r²SCAN+rVV10 predicts that an isolated N₂ molecule on free-standing graphene with a di-vacancy rimmed by 4 substitutional N atoms (permeation TS) (remark: the gas bonds to the opening on its way, and may stay there; the molecule splits and forms again on the way) has a mean outward in-plane relaxation of the nearest atoms around the opening, away from the guest of -0.07 Å, a maximum displacement magnitude u_max among sheet atoms of 0.33 Å, an energy penalty for distortion of the host sheet of 1.32 eV and a magnetic moment from the integrated net spin density of 0.00 μ_B.
HSE06 on r²SCAN geometries predicts that lithium fluoride [Fm-3m, no. 225] ((110)[1-10] shear loading, all other σ_ij = 0) (remark: the same calculation in r2SCAN missed its lab check; in r2SCAN an instability sets in before the peak) has an ideal shear strength (estimated at the r2SCAN peak strain) of 5.48 GPa.
r²SCAN ΔSCF on r²SCAN+rVV10 geometries predicts that a Mo atom (in Cl2MoO2; bonded to 2 O and 2 Cl, and to Ge of the surface) of reacted MoO2Cl2 (inserted into a surface Ge-Ge bond) on Ge(100)-(2×1) with two H atoms per dimer, one at each end (θ = 0.78 nm⁻²) (remark: not checked against measurements; other products may be lower; less sure for a transition metal in a compound) has an initial-state ΔBE of Mo 3d5/2 (reference: Mo bonded to 2 O and 2 Cl in MoO₂Cl₂ vapor) of -0.83 eV.
PBEsol gives polar orthorhombic (Pca21) HfO2 with Sc on 12.5% of the cation sites and Mo on 6.25% of the cation sites (stress-free, one quasi-random Hf26Sc4Mo2O64 cell, uniform polarization reversal through the tetragonal structure) (remark: not checked against measurements; the tetragonal structure is distorted) an energy barrier to polarisation reversal, ΔE_b of 50.5 meV per formula unit, an E_reversed − E_initial (dopants fixed in place) of 2.1 meV per formula unit and a spontaneous polarization P_s (half the switched charge along c) of 50.8 μC/cm².
HSE06 predicts that the Ga_As substitutional defect near the HfO₂/GaAs(110) interface (IF 1, upper (110) GaAs face against HfO₂, depth 3.1 Å in GaAs, NN: 4 Ga) (remark: one site in one model; this method missed its lab check) has an isotropic hyperfine coupling constant A_iso of the 69Ga nucleus with the most spin density, charge state +1 of -103.9 MHz.
r2SCAN predicts that a Ga atom (bonded to 5 O; 3.02 Å from the defect) at an O vacancy holding one H (charge -1; as H on metal; the missing O was bonded to 3 In and 1 Zn; nearest metals In at 2.1 Å, Zn at 2.3 Å, In at 2.4 Å, In at 2.4 Å and In at 3.1 Å) in amorphous oxide with a metal composition of In:Ga:Zn = 1:3:6 (remark: not checked against measurements; a learned potential made the glass; it may ionize in a larger cell; metals trap two of the electrons, and in HSE06 such forms are almost never as stable as charge +1; without the cell's charged background, about 0.2 eV higher per unit of positive charge; with the core hole its sign may differ) has an initial-state Ga 1s core-level binding energy shift relative to the Ga average in the defect-free film of -0.31 eV and a Ga 1s BE shift (initial state only, same atom, defective minus pristine) of -0.17 eV.
PBEsol predicts that Pca2₁ ZrO₂ with 6.25% Tm on cation sites, compensated by vacancies on 1.56% of O sites (stress-free, one Zr₃₀Tm₂O₆₃ SQS, monodomain, 1 = long axis, 3 = polarization direction with fluorite as the nonpolar reference) (remark: not checked against measurements) has an elastic tensor component C11 of 349 GPa, an elastic tensor component C22 of 364 GPa, an elastic tensor component C33 of 360 GPa, an elastic tensor component C23 of 125 GPa, an elastic tensor component C13 of 114 GPa and an elastic tensor component C12 of 145 GPa.
RPBE on r²SCAN geometries predicts that the recoil ejection of F from the surface of initially bare amorphous InGaZnO₄, with O replaced by 2 F at 0.9 per nm² (kick along the outward normal to the F atom, which has 1 F-In and 1 F-Ga bonds to the surface and is outermost, 1.16 nm² cell at 0 K) (remark: not checked against measurements; a learned potential made the glass) has an energy required to fully detach neutral F without re-optimisation of any atomic positions of 5.29 eV.
r²SCAN+rVV10 gives the reaction Ge-S + HCl → Ge-Cl + H-S of one molecule with one Ge-S bond in a-GeS₂ (for one 2.34 Å Ge–S bond chosen for its low-energy transition state, attacked Ge coordinated by 2 S, leaving S by 2 Ge, Ge–S–Ge angle 83°) (remark: this method missed its lab check on reaction energies; a learned potential made the glass) a ΔG_rxn (25 °C, each gas at 1 bar) of -0.23 eV, a ΔG_rxn (400 °C, each gas at 1 bar) of 0.28 eV and a ΔG_rxn (900 °C, each gas at 1 bar) of 0.92 eV.
HISS predicts that an O vacancy in amorphous Sn-Zn oxide (Sn:Zn = 2:1) (mean over sites) (remark: a learned potential made the glass; not checked against measurements; some of its traps are shallow in r2SCAN, and may ionise in a larger cell) has an E_c − ε(2+/0) of -0.15 eV, an E_CBM − ε(+2/0), with any energy-lowering hop made in each charge state of -0.31 eV and a +2/0 transition level below the conduction band, with both charges kept at one site of 0.14 eV.
RPBE on r²SCAN geometries predicts that Cu incorporated on the Au sublattice in purple gold [Fm-3m, no. 225] (chemical potentials bounded by the elemental phases or spontaneous vacancy formation, competing compounds not considered) (remark: not checked against measurements) has a dissolution energy of Cu from bulk Cu (Au-rich) of 0.80 eV and a dissolution energy of Cu from bulk Cu (Al-rich) of -0.45 eV.
r2SCAN predicts that a Zn atom (bonded to 4 O; 3.83 Å from the defect) at an O vacancy with one H 3.8 Å away (charge -1; as H on metal; the missing O was bonded to 1 Ga and 2 Zn; the metals nearest to the vacant site are In at 1.6 Å, In at 1.8 Å, Zn at 1.9 Å, Zn at 3.5 Å and In at 3.6 Å) in amorphous oxide with a metal composition of In:Ga:Zn = 5:1:3 (remark: not checked against measurements; a learned potential made the glass; it may ionize in a larger cell; metals trap two of the electrons, and in HSE06 such forms are almost never as stable as charge +1; without the cell's charged background, about 0.2 eV higher per unit of positive charge; with the core hole its sign may differ) has an initial-state Zn 1s core-level binding energy shift relative to the Zn average in the defect-free film of 0.03 eV and a Zn 1s BE shift (initial state only, same atom, defective minus pristine) of -0.15 eV.
rev-vdW-DF2 predicts that Zn in place of one Ti atom 0.4 Å below the Si/Ti-terminated TiSi(210) surface (axes b < c < a) has a height h of Zn above the top atoms of the bare surface of -0.39 Å, a Zn displacement from the ideal lattice site of 0.17 Å, a minimum Zn–Si interatomic distance of 2.48 Å, a q_Bader(Zn) of 0.17 e and a maximal displacement magnitude among host atoms of 0.08 Å.
rev-vdW-DF2 gives solid-phase Ru(GeCl₃)₂(CO)₄ (molecular solid, P21/c, 2 f.u. per primitive cell) (remark: this method missed its lab check on differences between like compounds; probably too high, as the crystal has no thermal expansion or disorder; a very soft mode may overstate the entropy and pressure) an entropy change from crystal to vapour at 298 K and a pressure of 1 bar of 246 J/(mol K).
DD-PBE0 on r²SCAN geometries predicts that Fe interstitial in a-Al₂O₃ (charge: +2, configurational average over supercells) (remark: not checked against measurements; a learned potential made the glass; the glass settles at the lowest site, which raises the barrier) has a barrier to diffuse 10 Å from its lowest-energy site of 2.91 eV.
binary-encounter-Bethe (BEB) theory on G0W0 levels//ωB97X-D3(BJ) predicts that gaseous MgCl(NCO) (name: chloro(isocyanato)magnesium) (remark: not checked against measurements) has a total EI cross section (100 eV) of 10.3 Å², a total EI cross section (200 eV) of 8.18 Å², a total EI cross section (500 eV) of 4.83 Å² and a total EI cross section (1000 eV) of 2.93 Å².
RPBE ΔSCF on r²SCAN+rVV10 geometries predicts that a surface Ru atom (bonded to 3 H and 9 Ru, and to In of the adsorbate; 0.1 Å above the adsorbate-free surface's top heavy atom) beside intact adsorbed InCl3 on Ru(0001) slab with H adatoms in threefold fcc sites at full monolayer coverage (θ = 0.99 nm⁻²) (remark: its lab check passed, but had no case like this) has a binding energy of the Ru 3d5/2 photoemission line (zero at the Fermi level, calibrated using one measured line) of 279.77 eV and an E_B(Ru 3d5/2) − E_B(substrate Ru 3d5/2) of -0.23 eV.
LDA predicts that polar orthorhombic (Pca21) HfO2 with Na on 6.25% of the cation sites and compensating vacancies on 4.69% of the O sites (stress-free, one quasi-random Hf30Na2O61 cell, lowest unconstrained path found for polarization reversal in 32 formula units) (remark: not checked against measurements; the path passes a structure below both polar states) has an energy barrier to polarisation reversal, ΔE_b of 10.2 meV per formula unit.
DD-PBE0 on HSE06 geometries gives a Pt substitutional next to a S substitutional in diamond cubic silicon [Fd-3m, no. 227] (charge 0, spin 1, about C3v symmetry, nucleus: Pt with 3 Si at 2.32 to 2.33 Å and 1 S at 2.42 Å, part of the defect and with the most spin) (remark: transition-metal guests' couplings missed their lab check; the ground state is unsure; sensitive to the k-mesh; rough, as it's sensitive to the k-mesh; the orbital term is left out, and may be large) an axial component (A_∥ − A_iso)/2 of the ¹⁹⁵Pt hyperfine tensor of -127 MHz.
HSE06 on r²SCAN geometries gives an O atom (neighbours Ga at 1.91 Å (which has 4 O), Ga at 1.96 Å (5 O), In at 2.15 Å (4 O); 5.92 Å from the defect) at an O vacancy holding one H (charge 0; as H on metal; the missing O was bonded to 3 Ga; nearest metals Ga at 1.6 Å, Ga at 2.2 Å, Ga at 2.6 Å, Ga at 2.8 Å and Ga at 3.1 Å) in amorphous In-Ga oxide (In:Ga = 1:2) (remark: not checked against measurements; a learned potential made the glass; this form is never the stable one in HSE06) a ¹⁷O isotropic hfcc of -52.4 MHz, a ¹⁷O hyperfine principal value (smallest in magnitude) of -39.1 MHz, a ¹⁷O hyperfine coupling A_yy (intermediate-magnitude principal value) of -39.5 MHz and an oxygen-17 principal hyperfine parameter A of largest magnitude of -78.4 MHz.
transition-state theory on r²SCAN+rVV10 gives one NH3 molecule in a-As₂Se₃ (diffusion bottleneck in a single cell, its center 1.48 Å from the closest atom of the guest-free glass, closest contact d(H–Se) = 2.31 Å) (remark: not checked against measurements; a learned potential made the glass; one of the path's saddles is unconfirmed, so the barrier may be too low; a lower path may be missing; uncertain by an order of magnitude or more; a real film may be far more permeable) a decadic logarithm of the gas permeability coefficient in mol·m⁻¹·s⁻¹·Pa⁻¹ for that cell at infinite dilution and 200 °C of -21.8 and a decadic logarithm of the gas permeability coefficient in mol·m⁻¹·s⁻¹·Pa⁻¹ for that cell at infinite dilution and 400 °C of -19.8.
r²SCAN+rVV10 on rev-vdW-DF2 geometries gives an ordered monolayer of the phosphonic acid C12H11O3P (R-PO(OH)2 → RPO3H* + H*, R = biphenyl-4-yl, H* on a surface anion) on unfunctionalized GaN(10-10) (areal density 4.06 nm⁻², 2-molecule supercell) (remark: not checked against measurements; protons moved, so the layer isn't quite the equation's product) a monolayer formation energy per molecule from the uncoated substrate and the vapor (negative values favorable) of -5.32 eV.
HSE06 on r²SCAN geometries predicts that the P-4m2 phase of Si₃Ge with titanium substituted for 6.25% of its germanium atoms (7.5×10²⁰ dopants per cm³) (ordered-alloy model without spin-orbit coupling, periodic arrangement of neutral dopant atoms, undoped bulk r2SCAN cell dimensions) (remark: not checked against measurements) has a number of mobile carriers per dopant in the bands of the host of 0.00, a calculated bandgap of the undoped material of 0.908 eV and a calculated doped-supercell band gap (filled to empty bands, sampled k-points) of 0.930 eV.
r2SCAN gives a Zn atom (bonded to 4 O; 3.52 Å from the defect) at an O vacancy (charge 0; the missing O was bonded to 1 In and 2 Ga; nearest metals In at 1.6 Å, Ga at 1.7 Å, Ga at 2.2 Å, Zn at 3.4 Å and Zn at 3.5 Å) in amorphous In-Ga-Zn oxide (In:Ga:Zn = 2:1:1) (remark: such values missed their lab check; a learned potential made the glass) a ⁶⁷Zn quadrupole coupling C_Q (eQV_zz/h) of 24.4 MHz and a quadrupolar asymmetry parameter η_Q of 0.31.
RPBE//r²SCAN+rVV10 predicts that the ligand transfer F* + Zn(CH3)2 → CH3* + ZnF(CH3), which hands CH3 to a top Hf atom (originally bonded to 6 F) on amorphous HfF4 (1.39 nm² cell) (remark: r2SCAN+rVV10 missed its lab check on barriers; one site of one small amorphous model) has an activation energy referenced to the starting configuration of the path of 0.16 eV, a ΔE_TS (relative to the separated reactants) of 0.61 eV, a barrier for the reverse step, starting from the adsorbed products of 0.11 eV and an E_a,overall (largest rise from any state to a later one, incl. desorption) of 1.08 eV.
r²SCAN with semicore states gives a Zn atom (bonded to 4 O at 1.93 to 2.02 Å) in amorphous InZnO_x (In/Zn = 1/2) (quenched, defect-free, sample ID 4) (remark: such values missed their lab check; a learned potential made the glass) a ⁶⁷Zn quadrupole coupling C_Q (eQV_zz/h) of 14.8 MHz.
HSE06 ΔSCF on r²SCAN+rVV10 geometries predicts that an N atom (bonded to 2 C and Si, and to Ti of the surface; one of 2 alike) of intact adsorbed SiH(NMe2)3 on clean anatase TiO₂(101) (θ = 0.86 nm⁻²) (remark: its lab check passed, but had no case like this; at best metastable, as a reacted form is lower) has a N 1s core-level binding energy (CLBE, from the surface's pre-adsorption vacuum level, aligned to one measured peak) of 404.71 eV.
DD-RSH-CAM gives interstitial F in HZO [P-1, no. 2] (ordered alloy) (remark: the guest may have taken a host atom's site) a d_min(F–Hf), q = +3 of 2.15 Å and a d_min(F–Hf), q = +2 of 2.14 Å.
rev-vdW-DF2 predicts that Rh(cyclo[CCHCHCHCH])(cod) adsorbed on Rh(100) (cod: 1,5-cyclooctadiene) (remark: this method missed its lab check; an adsorbate's ring lies on the surface, and has nearly left its metal) has an E_form (ref. Rh(s), CH₄(g), H₂(g)) of 10.21 eV.
r²SCAN-D4//ωB97X-D3(BJ) predicts that the gas-phase protolysis Ga(C2H5)2(CH3O) + CH3OH → Ga(C2H5)(CH3O)2 + C2H6 (remark: the same calculation in ωB97M-V missed its lab check on activation energies) has a ΔH‡(298 K) relative to separated reactants on the singlet surface of 28.2 kJ mol⁻¹.
r²SCAN+rVV10 + transition-state theory with a kT/h prefactor predicts that a Si dangling bond (backed by two Si and one Ge, a model of the Pb1 centre) near the interface of SiO₂/Si₀.₇₅Ge₀.₂₅(001) interface with the Si₀.₇₅Ge₀.₂₅ strained to Si (1.0 Å into the Si0.75Ge0.25 from interface 1, total charge 0, reaction: Si• + H2S → Si-SH + H) (remark: one path at one site in one model; an end point may not be fully relaxed; not checked against measurements) has a decadic logarithm of the forward rate constant in 1/s, corrected for zero-point energy, at 125 °C of -6.2 and a decadic logarithm of the forward rate constant in 1/s, corrected for zero-point energy, at 400 °C of 1.8.
RPBE on rescaled r²SCAN geometries gives an additional F atom in a-Ti₃₇Al₂₇C₃₆ (averaged over structural models, half occupation of the deepest site at equilibrium with ideal-gas F₂) (remark: not checked against measurements; a site's energy may be too low, if the glass itself settled; a cell of the glass isn't fully settled; a most stable site has a host atom moved to another place, and a lower one may have been missed; the glass itself settled at a site, which makes this unsure; a learned potential made the glass) a gas pressure at 25 °C as log₁₀(p/bar) of -105.9, a gas pressure at 100 °C as log₁₀(p/bar) of -82.9 and a gas pressure at 400 °C as log₁₀(p/bar) of -42.3.